{"compound": "amorphous Si3N4 with 4.3 NH2 and 4.3 NH per nm²", "system": "reaction N-[C2H6ClSi]* + Ru(EtCp)2 → N-Ru(EtCp)* + [C2H6ClSi]EtCp (Ru(EtCp)2 = bis(ethylcyclopentadienyl)ruthenium) at a full inhibitor layer of dichlorodimethylsilane (bound by SiMe2Cl2 + H* → SiC2H6Cl* + HCl; 2.6 per nm²), 1.16 nm² cell, gas at 10 Pa", "method": "transition-state theory on HSE06-D3(BJ)//r2SCAN+rVV10", "remark": "not checked against measurements; from a constrained structure, not a true saddle; its edge-sharing tetrahedra may be unusually reactive; one patch of a glass that a learned potential made; the final products' energy is unknown; the slab has a lower form; with estimated vibrations", "log10(net TOF / s⁻¹) at 150 °C, without competing reactions": -67.3, "log10(net TOF / s⁻¹) at 250 °C, without competing reactions": -54.7, "log10(net TOF / s⁻¹) at 350 °C, without competing reactions": -46.1}